Relaxed structures from a DFT study of a Si vacancy near the interface of SiO2 on 4H-SiC(1-100)

They can include metastable forms and reference structures, such as a clean host or a free molecule. Learned potentials proposed many of the starting structures, and made any amorphous part.

A periodic cell (C80H4O69Si111, charge -2, net moment 2 μB), relaxed in r2SCAN:
264
Lattice="12.3112 0 0 0 10.0772 0 -0.1149 0.7693 25.09" pbc="T T T"
Si 1.651 5.284 0.073
C 4.63 7.514 0.145
Si 7.583 5.162 0.236
C 7.777 7.07 0.215
C 1.521 7.191 0.179
H 3.038 10.043 0.19
Si 10.787 5.137 0.376
C 10.761 7.032 0.367
Si 6.189 7.786 1.048
Si 0.013 2.699 1.149
Si 3.071 2.799 1.079
C 9.18 4.555 1.143
Si 3.073 7.752 1.104
Si 9.209 2.717 1.245
Si 6.127 2.761 1.162
C 0.015 4.568 1.202
C 6.182 4.557 1.175
Si 0.006 7.733 1.157
Si 9.236 7.756 1.194
C 3.048 9.64 1.214
C 12.252 9.617 1.196
C 6.202 9.688 1.157
C 9.216 9.653 1.189
C 2.843 4.587 1.304
Si 1.505 0.204 2.037
Si 4.615 0.218 2.01
C 1.549 2.081 2.016
C 4.576 2.105 2
Si 7.693 0.21 2.094
Si 10.749 0.193 2.094
C 7.674 2.083 2.094
C 10.773 2.086 2.083
Si 6.128 5.218 2.849
Si -0.003 5.201 2.933
Si 9.194 5.209 2.921
C -0.001 7.107 2.94
C 3.073 7.145 2.913
C 6.17 7.133 2.86
Si 3.057 5.256 2.952
C 9.228 7.114 2.954
Si 1.535 2.72 3.793
Si 4.587 2.727 3.778
Si 7.676 2.727 3.831
Si 10.764 2.716 3.832
C 4.601 4.612 3.821
C 7.669 4.611 3.847
C 10.747 4.601 3.838
Si 7.679 7.741 3.804
Si 10.771 7.736 3.824
Si 1.534 7.75 3.809
Si 4.625 7.758 3.764
C 1.516 9.639 3.828
C 4.614 9.649 3.805
C 1.519 4.606 3.879
C 7.689 9.629 3.856
C 10.755 9.626 3.861
Si -0.012 0.194 4.716
Si 3.066 0.195 4.685
Si 6.142 0.199 4.697
Si 9.222 0.193 4.729
C -0.007 2.089 4.716
C 3.062 2.089 4.7
C 6.129 2.091 4.695
C 9.224 2.088 4.734
Si 1.516 5.232 5.623
Si 4.604 5.233 5.575
Si 7.681 5.233 5.593
Si 10.751 5.23 5.598
C 1.526 7.129 5.614
C 4.613 7.133 5.575
C 7.685 7.127 5.601
C 10.763 7.124 5.615
Si -0.018 2.716 6.478
Si 3.057 2.716 6.46
Si 6.137 2.715 6.451
Si 9.226 2.717 6.492
C 3.067 4.605 6.51
C 6.134 4.602 6.48
C 9.223 4.605 6.509
C 12.279 4.605 6.519
Si -0.015 7.75 6.495
Si 3.074 7.75 6.472
Si 6.147 7.753 6.465
Si 9.223 7.752 6.485
C -0.016 9.639 6.504
C 3.062 9.64 6.481
C 6.145 9.642 6.485
C 9.228 9.64 6.511
C 4.602 2.087 7.334
Si 4.603 10.269 7.347
C 1.512 2.088 7.365
C 7.677 2.089 7.362
C 10.767 2.097 7.408
Si 1.522 10.271 7.368
Si 7.684 10.273 7.365
Si 10.765 10.275 7.392
Si 6.134 5.233 8.234
Si -0.039 5.234 8.286
Si 3.067 5.231 8.28
Si 9.223 5.237 8.269
C -0.025 7.128 8.296
C 3.074 7.127 8.276
C 6.156 7.126 8.251
C 9.224 7.131 8.277
Si 1.5 2.707 9.124
Si 4.605 2.714 9.077
Si 7.675 2.717 9.12
C 7.667 4.605 9.112
Si 4.633 7.741 9.14
Si 7.687 7.757 9.149
C 4.608 9.625 9.128
Si 10.764 2.723 9.186
C 1.502 4.597 9.161
C 4.62 4.603 9.18
C 10.739 4.615 9.23
Si 1.526 7.752 9.151
Si 10.743 7.758 9.183
C 1.514 9.639 9.161
C 7.691 9.643 9.15
C 10.768 9.647 9.182
C 3.065 2.056 9.921
C 6.121 2.079 9.967
C 9.207 2.089 10.03
Si 3.072 10.236 10.007
Si 6.14 10.272 9.993
Si 9.227 10.283 10.044
C -0.002 2.107 10.117
Si -0.011 10.28 10.081
Si 1.494 5.244 10.918
Si 7.658 5.243 10.85
C 1.529 7.136 10.939
C 4.673 7.122 10.938
C 7.691 7.142 10.945
Si 4.657 5.228 10.983
Si 10.728 5.267 11.024
C 10.723 7.16 11.003
Si 3.046 2.709 11.612
Si 6.079 2.685 11.713
Si 9.219 2.696 11.797
C 3.043 4.596 11.755
C 9.131 4.572 11.789
Si 3.119 7.705 11.779
Si -0.018 7.773 11.812
Si 6.183 7.809 11.832
C 3.083 9.577 11.802
C 6.147 9.684 11.768
C 9.229 9.702 11.841
Si -0.005 2.764 11.927
C 6.217 4.558 11.869
C -0.034 4.659 11.936
Si 9.186 7.825 11.877
C -0.01 9.636 11.886
C 4.526 2.099 12.596
C 7.613 2.124 12.637
C 1.622 2.06 12.651
C 10.745 2.095 12.722
Si 1.575 10.234 12.686
Si 4.601 10.285 12.655
Si 7.658 10.336 12.674
Si 10.769 10.299 12.786
O 8.706 4.948 13.165
O 3.285 6.934 13.24
O -0.056 7.118 13.321
Si 7.161 4.451 13.527
Si 2.993 5.342 13.456
O 6.389 7.503 13.467
O 8.982 7.571 13.515
Si 0.087 5.517 13.614
H 10.677 2.483 13.748
O 7.317 2.839 13.895
O 2.132 2.527 13.957
Si 3.776 2.782 14.125
H 4.635 9.832 14.062
O 1.566 5.253 14.207
O 1.716 9.744 14.227
O 7.619 9.73 14.193
O 4.009 4.411 14.334
Si 7.662 8.099 14.338
O 10.819 9.826 14.359
O 11.367 5.106 14.788
O 6.653 5.121 14.875
O 4.214 2.088 15.493
O 2.79 7.77 15.732
Si 1.754 9.024 15.666
O 7.651 7.82 15.932
Si 11.181 9.418 15.887
O 0.233 8.532 15.965
O 10.985 3.11 16.434
Si 11.3 4.697 16.351
Si 6.092 5.186 16.384
O 5.071 6.446 16.423
O 9.955 8.677 16.601
O 11.504 0.635 16.778
Si 3.988 7.56 16.819
O 2.27 10.121 16.757
Si 4.172 2.86 16.917
O 5.449 3.823 16.973
O 2.91 3.86 17.055
O 0.415 4.948 17.112
O 10.085 5.466 17.068
O 4.622 9.063 17.075
Si 8.502 8.368 17.242
O 7.387 5.302 17.293
Si 11.653 2.051 17.464
O 0.888 2.448 17.719
Si 3.582 10.171 17.726
Si 1.497 3.949 17.822
O 4.152 1.6 17.94
O 7.774 9.665 17.938
Si 8.778 5.552 18.026
O 3.262 7.127 18.199
O 8.671 7.164 18.349
O 10.955 2.143 18.905
O 8.878 4.377 19.15
O 3.195 9.606 19.191
O 1.788 4.38 19.34
Si 8.001 10.224 19.49
Si 3.334 8.021 19.559
O 9.572 9.81 19.614
O 7.856 1.809 19.76
O 4.815 7.771 20.133
Si 8.517 3.27 20.326
O 11.683 8.196 20.331
O 2.058 7.611 20.419
O 6.995 9.325 20.431
Si 11.228 2.175 20.511
Si 1.151 4.378 20.837
Si 10.649 9.391 20.751
O 0.14 3.12 20.921
O 11.51 0.667 21.027
O 0.328 5.773 20.997
O 9.858 2.793 21.097
Si 0.595 7.371 21.058
Si 6.095 8.09 21.078
O 6.905 6.695 21.262
O 7.739 4.207 21.423
O 2.345 4.16 21.909
O 9.655 8.979 21.938
Si 7.78 5.667 22.195
O 9.23 6.438 22.312
O 5.48 8.451 22.502
O 0.648 7.918 22.553
O 2.941 9.109 23.037
Si 9.373 7.886 23.076
Si 2.435 4.574 23.492
Si 1.446 8.83 23.621
Si 4.469 9.081 23.582
O 7.325 5.47 23.732
O 0.748 10.32 23.658
O 4.998 10.642 23.667
O 7.671 0.919 23.859
O 10.495 0.858 23.888
O 3.037 6.011 23.881
O 7.998 8.232 23.901
O 0.925 4.987 23.995
O 10.658 8.12 24.033
H 10.667 5.498 24.053
O 2.955 3.347 24.503
Si 11.982 1.029 24.579
Si 6.198 1.182 24.56
Si 9.086 1.215 24.619
O -0.109 2.632 24.79
O 6.03 2.785 24.77
O 9.109 2.834 24.833

A periodic cell (C80H4O69Si111, charge -4), relaxed in r2SCAN:
264
Lattice="12.3112 0 0 0 10.0772 0 -0.1149 0.7693 25.09" pbc="T T T"
C 1.7 7.307 0.14
C 4.485 7.345 0.102
H 3.08 0.123 0.234
C 7.756 7.04 0.22
Si 7.602 5.126 0.258
C 10.787 7.003 0.332
Si 10.827 5.096 0.362
Si 6.108 7.711 1.009
Si 3.094 2.939 1.056
C 9.196 4.536 1.123
Si 0.09 7.671 1.082
Si 0.022 2.722 1.166
Si 9.228 2.697 1.249
Si 6.154 2.768 1.187
C 6.229 4.542 1.199
C 12.252 4.491 1.215
Si 9.248 7.726 1.171
Si 3.094 7.991 1.152
C 6.187 9.64 1.16
C 9.229 9.619 1.182
C 12.293 9.607 1.173
C 3.083 4.695 1.269
C 3.082 9.801 1.258
Si 1.512 0.277 2.044
Si 4.654 0.29 2.039
C 1.571 2.136 2.022
C 4.602 2.152 2.03
Si 7.698 0.174 2.082
Si 10.77 0.162 2.077
C 7.695 2.049 2.107
C 10.778 2.037 2.089
Si 6.133 5.202 2.847
Si 0.031 5.174 2.859
Si 9.217 5.189 2.903
Si 3.079 5.291 2.898
C 0.023 7.097 2.901
C 6.158 7.12 2.856
C 9.238 7.099 2.942
C 3.084 7.211 2.917
Si 1.554 2.75 3.782
Si 7.695 2.718 3.828
Si 10.779 2.713 3.817
Si 4.603 2.756 3.784
C 10.765 4.598 3.841
Si 7.684 7.727 3.78
Si 10.795 7.718 3.789
Si 1.537 7.765 3.791
Si 4.635 7.774 3.768
C 1.524 9.659 3.831
C 4.634 9.665 3.825
C 1.547 4.625 3.866
C 4.611 4.633 3.85
C 7.69 4.603 3.853
C 7.7 9.615 3.859
C 10.773 9.608 3.857
Si -0.002 0.202 4.706
Si 3.077 0.212 4.681
Si 6.16 0.206 4.699
Si 9.239 0.185 4.713
C 0.008 2.096 4.719
C 3.075 2.102 4.71
C 6.148 2.097 4.711
C 9.242 2.079 4.743
Si 1.528 5.238 5.598
Si 4.617 5.241 5.579
Si 7.696 5.226 5.587
Si 10.764 5.223 5.583
C 1.534 7.138 5.612
C 4.623 7.142 5.59
C 7.693 7.123 5.596
C 10.777 7.118 5.604
Si -0.006 2.722 6.47
Si 3.068 2.725 6.456
Si 6.152 2.721 6.452
Si 9.239 2.716 6.487
C -0.019 4.608 6.521
C 3.075 4.614 6.518
C 6.149 4.606 6.495
C 9.237 4.604 6.519
Si 9.236 7.747 6.466
Si -0.007 7.752 6.482
Si 3.08 7.757 6.465
Si 6.16 7.755 6.46
C -0.008 9.642 6.507
C 3.071 9.646 6.488
C 6.16 9.644 6.495
C 9.24 9.637 6.512
C 4.612 2.092 7.342
Si 4.613 10.274 7.343
C 1.522 2.093 7.373
C 7.691 2.09 7.374
C 10.779 2.098 7.415
Si 1.53 10.276 7.363
Si 7.698 10.274 7.362
Si 10.775 10.277 7.385
Si 6.146 5.234 8.236
Si -0.03 5.235 8.278
Si 3.073 5.235 8.277
Si 9.232 5.236 8.267
C -0.018 7.13 8.298
C 3.08 7.131 8.282
C 6.166 7.128 8.258
C 9.233 7.131 8.275
Si 1.508 2.71 9.124
Si 4.613 2.716 9.078
Si 7.685 2.718 9.122
C 7.677 4.606 9.125
Si 4.64 7.743 9.136
Si 1.532 7.754 9.148
Si 7.697 7.757 9.144
C 4.616 9.627 9.133
Si 10.772 2.724 9.184
C 1.508 4.6 9.17
C 4.628 4.606 9.188
C 10.748 4.615 9.238
Si 10.751 7.758 9.175
C 1.521 9.641 9.166
C 7.701 9.643 9.156
C 10.775 9.648 9.186
C 3.073 2.059 9.931
C 6.128 2.08 9.977
C 9.216 2.09 10.04
Si 3.079 10.238 10.006
Si 6.147 10.273 9.992
Si 9.235 10.284 10.043
C 0.005 2.108 10.123
Si -0.005 10.281 10.079
Si 1.498 5.245 10.921
Si 7.665 5.242 10.856
C 1.534 7.136 10.946
C 4.679 7.123 10.942
C 7.697 7.142 10.947
Si 4.662 5.228 10.983
Si 10.732 5.266 11.027
C 10.729 7.159 11.004
Si 3.051 2.71 11.619
Si 6.082 2.684 11.72
Si 9.224 2.696 11.802
C 3.047 4.597 11.764
C 9.134 4.573 11.803
Si 3.125 7.706 11.78
Si -0.015 7.772 11.812
Si 6.189 7.808 11.83
C 3.088 9.578 11.808
C 6.151 9.684 11.774
C 9.234 9.701 11.843
Si -0.002 2.762 11.926
C 6.22 4.557 11.878
C -0.032 4.659 11.948
Si 9.193 7.824 11.872
C -0.007 9.634 11.889
C 4.528 2.101 12.619
C 7.617 2.122 12.645
C 1.622 2.06 12.653
C 10.749 2.093 12.73
Si 1.577 10.233 12.687
Si 4.605 10.285 12.661
Si 7.664 10.333 12.675
Si 10.772 10.296 12.787
O 8.704 4.943 13.184
O 3.291 6.937 13.245
O -0.058 7.118 13.324
Si 7.156 4.447 13.535
Si 2.994 5.346 13.46
O 6.397 7.497 13.467
O 8.992 7.566 13.512
Si 0.088 5.519 13.625
H 10.686 2.479 13.756
O 7.321 2.834 13.906
O 2.12 2.529 13.962
Si 3.761 2.784 14.146
H 4.641 9.83 14.069
O 1.569 5.263 14.214
O 1.71 9.742 14.23
O 7.626 9.722 14.196
Si 7.672 8.09 14.334
O 3.996 4.413 14.352
O 10.809 9.816 14.36
O 11.383 5.118 14.818
O 6.624 5.105 14.879
O 4.154 2.101 15.532
O 2.779 7.769 15.739
Si 1.743 9.021 15.67
O 7.664 7.796 15.922
Si 11.177 9.412 15.889
O 0.223 8.515 15.958
O 11.004 3.095 16.422
Si 11.301 4.686 16.377
Si 6.06 5.177 16.39
O 5.049 6.445 16.428
O 9.948 8.687 16.617
O 11.54 0.632 16.754
Si 3.962 7.551 16.844
O 2.251 10.122 16.757
Si 4.125 2.858 16.969
O 5.405 3.822 16.982
O 10.057 5.426 17.075
O 4.593 9.053 17.105
O 2.866 3.846 17.169
O 0.394 4.94 17.172
Si 8.492 8.347 17.249
O 7.361 5.295 17.286
Si 11.624 2.036 17.485
O 0.835 2.453 17.834
Si 3.545 10.155 17.756
O 7.727 9.627 17.922
O 4.13 1.578 17.967
Si 1.454 3.955 17.951
Si 8.748 5.517 18.036
O 3.227 7.108 18.209
O 8.665 7.135 18.344
O 10.828 2.074 18.87
O 8.822 4.324 19.134
O 3.117 9.578 19.197
O 1.712 4.415 19.457
Si 7.921 10.19 19.487
Si 3.256 7.992 19.586
O 9.492 9.777 19.618
O 7.748 1.772 19.715
O 4.724 7.767 20.178
Si 8.405 3.227 20.32
O 1.954 7.571 20.388
O 11.6 8.168 20.359
O 6.912 9.285 20.405
Si 11.105 2.132 20.485
O -0.045 3.15 20.838
Si 10.566 9.362 20.767
Si 1.02 4.364 20.959
O 11.439 10.715 21.003
O 9.722 2.691 21.085
O 0.216 5.783 21.098
Si 0.52 7.37 21.114
Si 6.027 8.057 21.105
O 6.834 6.667 21.249
O 7.67 4.18 21.4
O 9.565 8.958 21.943
O 1.992 4.037 22.143
Si 7.674 5.62 22.201
O 9.141 6.403 22.269
O 4.658 4.143 22.407
O 5.473 8.442 22.54
O 0.636 8.004 22.566
O 2.959 9.147 22.938
Si 3.32 4.327 23.143
Si 9.309 7.829 23.064
O 2.973 5.92 23.573
Si 1.484 8.924 23.602
Si 4.442 9.077 23.61
O 0.774 10.405 23.616
O 4.997 10.618 23.708
O 7.324 5.438 23.756
O 7.678 0.892 23.866
O 10.516 0.861 23.89
O 7.952 8.194 23.898
H 10.68 5.468 24.026
O 10.611 8.071 23.99
O 3.01 3.399 24.526
Si 12.008 1.073 24.575
Si 6.205 1.17 24.579
Si 9.097 1.193 24.619
O -0.092 2.678 24.782
O 6.069 2.759 24.817
O 9.117 2.809 24.837
Si 2.975 6.601 25.035

A periodic cell (C80H4O69Si111, charge -4), relaxed in r2SCAN:
264
Lattice="12.3112 0 0 0 10.0772 0 -0.1149 0.7693 25.09" pbc="T T T"
C 4.624 7.434 0.134
C 7.76 7.061 0.242
C 1.534 7.202 0.228
H 3.045 10.062 0.229
Si 7.574 5.152 0.263
Si 1.641 5.285 0.282
Si 10.786 5.136 0.357
C 10.763 7.031 0.367
Si 6.122 7.77 1.02
Si 3.091 2.875 1.094
C 0.034 4.55 1.136
C 9.206 4.551 1.144
Si 3.147 7.759 1.087
Si 0.037 2.677 1.168
Si 6.142 2.757 1.182
C 6.234 4.524 1.22
Si 9.227 7.749 1.194
Si 0.017 7.754 1.15
C 9.228 9.646 1.201
C 12.258 9.637 1.207
C 6.217 9.685 1.182
Si 9.217 2.715 1.258
C 2.964 4.642 1.284
C 3.043 9.652 1.251
Si 4.62 0.226 2.011
C 1.556 2.089 2.045
C 4.59 2.111 2.028
Si 1.521 0.221 2.051
Si 7.697 0.202 2.099
Si 10.756 0.192 2.099
C 7.701 2.068 2.118
C 10.786 2.085 2.095
Si 6.13 5.208 2.848
Si 0.027 5.193 2.917
Si 3.086 5.248 2.909
Si 9.202 5.202 2.919
C 0.002 7.102 2.936
C 3.084 7.147 2.929
C 6.166 7.124 2.872
C 9.231 7.107 2.962
Si 1.545 2.727 3.799
Si 4.599 2.729 3.781
Si 7.688 2.725 3.837
Si 10.777 2.71 3.838
C 4.612 4.604 3.842
C 10.767 4.595 3.829
Si 1.552 7.745 3.799
Si 4.627 7.75 3.763
Si 7.672 7.73 3.799
Si 10.776 7.728 3.819
C 1.518 9.635 3.846
C 4.622 9.644 3.824
C 1.529 4.608 3.891
C 7.688 4.607 3.867
C 7.697 9.618 3.872
C 10.763 9.619 3.872
Si -0.004 0.19 4.72
Si 3.074 0.191 4.685
Si 6.147 0.193 4.699
Si 9.227 0.185 4.731
C 0 2.085 4.735
C 3.069 2.085 4.716
C 6.142 2.085 4.714
C 9.237 2.081 4.75
Si 1.519 5.226 5.619
Si 4.609 5.227 5.576
Si 7.69 5.226 5.598
Si 10.764 5.222 5.593
C 1.528 7.123 5.625
C 4.617 7.126 5.595
C 7.689 7.12 5.614
C 10.768 7.116 5.622
Si -0.013 2.711 6.486
Si 3.062 2.71 6.462
Si 6.144 2.709 6.455
Si 9.234 2.71 6.498
C -0.029 4.598 6.536
C 3.07 4.599 6.523
C 6.142 4.595 6.497
C 9.236 4.597 6.522
Si -0.01 7.742 6.496
Si 3.077 7.742 6.473
Si 6.15 7.745 6.468
Si 9.226 7.743 6.485
C -0.014 9.631 6.519
C 3.065 9.633 6.496
C 6.15 9.634 6.5
C 9.234 9.632 6.525
C 4.607 2.079 7.348
C 1.517 2.081 7.381
C 7.684 2.081 7.378
C 10.772 2.088 7.426
Si 1.526 10.264 7.371
Si 4.606 10.261 7.35
Si 7.688 10.264 7.369
Si 10.769 10.268 7.397
Si 6.138 5.223 8.24
Si 3.066 5.222 8.283
Si 9.228 5.227 8.275
Si 12.272 5.224 8.293
C -0.025 7.119 8.309
C 3.073 7.117 8.29
C 6.157 7.116 8.266
C 9.226 7.121 8.288
Si 1.502 2.697 9.132
Si 4.607 2.703 9.083
Si 7.678 2.707 9.128
C 7.67 4.594 9.127
Si 4.632 7.73 9.145
C 4.608 9.615 9.141
Si 10.765 2.714 9.195
C 1.501 4.587 9.176
C 4.621 4.592 9.194
Si 1.526 7.741 9.157
Si 7.688 7.745 9.153
Si 10.744 7.747 9.187
C 1.515 9.629 9.174
C 7.692 9.632 9.162
C 10.768 9.637 9.195
C 10.739 4.605 9.251
C 3.067 2.045 9.936
C 6.121 2.067 9.981
C 9.208 2.079 10.047
Si 3.072 10.225 10.014
Si 6.14 10.26 9.999
Si 9.226 10.272 10.049
C -0.001 2.096 10.131
Si -0.011 10.27 10.086
Si 1.491 5.232 10.928
Si 7.657 5.23 10.862
C 4.67 7.109 10.949
Si 4.654 5.215 10.99
Si 10.724 5.254 11.038
C 1.527 7.123 10.952
C 7.689 7.129 10.954
C 10.721 7.147 11.014
Si 3.044 2.696 11.623
Si 6.075 2.67 11.724
Si 9.216 2.683 11.81
C 3.039 4.583 11.769
C 9.126 4.561 11.812
Si 3.117 7.691 11.788
Si -0.021 7.759 11.819
Si 6.18 7.794 11.837
C 3.08 9.564 11.816
C 6.144 9.67 11.779
C 9.224 9.688 11.846
Si -0.009 2.75 11.935
C 6.213 4.543 11.883
Si 9.184 7.811 11.879
C -0.012 9.622 11.893
C -0.039 4.646 11.954
C 4.522 2.086 12.618
C 1.616 2.046 12.66
C 7.61 2.107 12.651
C 10.742 2.078 12.737
Si 1.57 10.22 12.694
Si 4.598 10.27 12.666
Si 7.655 10.319 12.681
Si 10.763 10.279 12.786
O 8.693 4.928 13.193
O 3.282 6.919 13.251
O -0.059 7.106 13.33
Si 7.146 4.432 13.544
Si 2.985 5.328 13.467
O 6.386 7.481 13.473
O 8.981 7.551 13.517
Si 0.08 5.506 13.63
H 10.679 2.46 13.765
O 7.31 2.818 13.911
O 2.119 2.513 13.968
Si 3.761 2.766 14.146
H 4.633 9.818 14.074
O 1.559 5.244 14.221
O 1.699 9.735 14.239
O 7.617 9.707 14.201
Si 7.661 8.075 14.34
O 3.991 4.395 14.355
O 10.795 9.779 14.351
O 11.362 5.11 14.811
O 6.616 5.084 14.893
O 4.174 2.073 15.522
O 2.771 7.756 15.733
Si 1.732 9.005 15.675
O 7.652 7.779 15.927
Si 11.166 9.381 15.879
O 0.215 8.49 15.956
O 10.969 3.078 16.4
Si 11.273 4.669 16.367
Si 6.042 5.161 16.4
O 5.035 6.43 16.427
O 9.943 8.655 16.612
O 11.524 0.615 16.721
Si 3.949 7.537 16.843
O 2.236 10.099 16.772
Si 4.109 2.831 16.956
O 5.376 3.812 16.996
O 2.827 3.797 17.109
O 10.031 5.407 17.071
O 4.583 9.037 17.102
O 0.367 4.917 17.159
Si 8.485 8.333 17.25
O 7.336 5.276 17.307
Si 11.582 2.014 17.462
O 0.788 2.43 17.827
Si 3.536 10.133 17.765
Si 1.431 3.922 17.918
O 7.735 9.627 17.911
O 4.112 1.562 17.967
Si 8.73 5.505 18.043
O 3.202 7.095 18.202
O 8.651 7.123 18.346
O 10.758 2.024 18.831
O 8.811 4.32 19.151
O 3.128 9.556 19.21
O 1.738 4.382 19.414
Si 7.923 10.173 19.483
Si 3.266 7.964 19.59
O 9.492 9.739 19.616
O 7.744 1.761 19.723
O 4.749 7.724 20.136
Si 8.399 3.217 20.332
Si 11.077 2.096 20.438
O 1.967 7.56 20.405
O 11.601 8.116 20.364
O 6.914 9.268 20.385
O -0.084 3.139 20.719
Si 10.579 9.328 20.757
Si 1.036 4.29 20.909
O 11.448 10.69 20.966
O 9.716 2.663 21.085
O 0.273 5.726 21.093
Si 0.535 7.321 21.118
Si 6.019 8.048 21.1
O 6.855 6.671 21.261
O 7.667 4.178 21.421
O 2.011 3.792 22.041
O 9.586 8.966 21.955
Si 7.695 5.638 22.216
O 9.163 6.417 22.293
O 5.453 8.495 22.494
O 0.61 7.961 22.568
O 4.198 5.088 22.823
Si 9.311 7.853 23.083
O 2.94 9.071 23.058
Si 2.882 4.47 23.329
Si 1.454 8.818 23.656
Si 4.47 9.044 23.668
O 0.759 10.318 23.681
O 5.004 10.634 23.682
O 7.35 5.434 23.769
O 7.682 0.91 23.875
O 10.511 0.869 23.9
O 1.657 5.497 23.854
O 7.951 8.206 23.91
H 10.687 5.502 24.028
O 10.608 8.102 24.024
Si 12.002 1.047 24.586
Si 6.193 1.17 24.578
Si 9.093 1.209 24.631
O 2.923 3.307 24.569
O -0.088 2.663 24.782
O 6.063 2.772 24.8
O 9.129 2.828 24.849
